Calculated properties

Formula  Space group  Case  Functional  Result
Al4As3Bi  P-43m  -  MACE-MPA-0 (machine-learned potential)  volume 25.4 Å³/atom
W2AlC  P6_3/mmc  biaxial ε∥ = -2.25%, (10-10) plane  PET-MAD-S 1.6 (machine-learned potential)  energy relative to the unstrained cell 17.67 meV/atom; mean in-plane stress, positive in tension -9.584 GPa